Calculated properties

## rhombohedral In4AlAs4Sb (R3m)
N12 results
formation energy: -0.14 eV per atom

## monoclinic Zn2Hg2Se2STe (Pm)
GGA-PBEsol results
formation energy: -0.37 eV per atom

## orthorhombic V6MoRh (Cmmm)
r2SCAN+SOC results
formation energy: -0.23 eV per atom

## cubic Mg3HgS4 (P-43m)
DFT-LDA results
formation energy: -1.21 eV per atom

## monoclinic MgCdHg2S4 (Pm)
r²SCAN results
formation energy: -0.73 eV per atom

## monoclinic Cu2Te2S (C2/m)
N12 results
formation energy: 0.00 eV per atom

## hexagonal Ba3MgO4 (P6_3/mmc)
PBEsol+D3 results
remark: doubtful: it includes the strain energy of another functional's geometry
formation energy: -2.28 eV per atom

## rhombohedral Zr2V3Cr (R-3m)
GGA-PBEsol results
formation energy: 0.00 eV per atom